Computed values

TaCo₃Si₅ (Imm2) by r2SCAN => DOS near E_F (about ±0.2 eV) 0.374 states/eV per atom
Zr₆In₂N (P4/mmm), +0.5% strain applied along the [110] axis by WC => DOS near E_F (about ±0.2 eV) 1.019 states/eV per atom
Ta₇In (Cmmm), at 3 GPa by LDA => DOS near E_F (about ±0.2 eV) 0.784 states/eV per atom
Sr₂RhFeSi₂ (P4̄m2) by vdW-DF3-opt2 => DOS near E_F (about ±0.2 eV) 0.750 states/eV per atom
GaAlNBi (P3m1), on the lattice of GaAlNSb by OFR2 => DOS near E_F (about ±0.2 eV) 0.400 states/eV per atom, average Fermi velocity 5.197 10⁵ m/s
CoCuIn (I4mm), at 8 GPa by WC => DOS near E_F (about ±0.2 eV) 0.657 states/eV per atom, average Fermi velocity 2.950 10⁵ m/s
Ru₇Rh₂Ni (P3m1), (0001) in-plane biaxial strain of -4.5% by PBEsol => DOS near E_F (about ±0.2 eV) 0.969 states/eV per atom, E_strain 130.2 meV/atom, ⟨σ_∥⟩ (tension positive) -39.00 GPa
Mn₅In (Cmmm) by BEEF-vdW (remark: doubtful) => DOS near E_F (about ±0.2 eV) 0.989 states/eV per atom, spin polarization ratio near the Fermi energy -2.26 %, maximum site-projected spin moment 3.088 Bohr magnetons